CrCuGa in P6_3/mmc by r2SCAN => bulk modulus 117 GPa
BaBiO2Br in C2/m by HSE06 => calculated direct gap Eg^dir 4.74 eV
Sr2CrF6 in I4/mmm by r2SCAN+U => average volume per atom 14 Å³ per atom
Sr2CrRuO6 in R-3 by r2SCAN+U => average volume per atom 12 Å³ per atom
LaRh4Ge in P-6m2 by r2SCAN => average volume per atom 17 Å³ per atom
BaPb(CO3)2 in Pm by r2SCAN+rVV10 => calculated hydrostatic band-gap deformation potential (∂Eg/∂ ln V) -1.38 eV, pressure derivative of the band gap 34.4 meV per GPa, calculated dE_g^dir/d ln V -2.17 eV
Rh4Pd2Hg7Pb5 in Cm by the learned potential PET-MAD, at its own relaxed structure and not DFT's => volume after relaxation with a machine-learning potential only 21.69 Å³ per atom, formation energy from geometry optimization with a machine learning interatomic potential alone -0.110 eV/atom, ML-predicted energy above hull at the ML-relaxed geometry 35 meV/atom
disulphur dichloride in Fdd2 by r2SCAN+D4 => average volume per atom 30 Å³ per atom
Ta3Ni3SiB2 in P-62m by r2SCAN => formation enthalpy -0.6 eV/atom
orthorhombic CuS in Cmcm by PBE => crystallographic density Dx 4.62 g/cm^3, E_compound − E_competing phases -25 meV/atom, cohesive energy Ec 3.49 eV/atom, D(EF) 0.30 per eV per atom [measured: CuS (P63/mmc): cohesive energy = 670.2 kJ/mol, or 3.473 eV per atom (standard enthalpy of atomisation at 298 K); CuS (covellite, P63/mmc): density = 4.8 g/cm³]
MnFeO2 in Fdd2 by r2SCAN+U => crystallographic density Dx 4.65 g/cm^3
Na4LiF5 in C2/m by PBE => magnetic moment 0.0 Bohr magnetons per atom
Rb3Zr2F11 in I4/mmm by r2SCAN => formation enthalpy -3.7 eV/atom
AuVS2 in R-3m, NM calculation by r2SCAN => formation enthalpy -0.7 eV/atom
LuOs3B2 in P6/mmm by r2SCAN => magnetic moment 0.0 Bohr magnetons per atom
PrB2O4Cl in P-1 by HSE06 (remark: 4f levels left out) => calculated direct gap Eg^dir 6.61 eV